Computed values

According to rVV10, C12H16Cl2AuN4O2 [P-1, No. 2] (-0.8% biaxial strain in the (001) plane) has an average volume per atom of 9.9 Å³ per atom.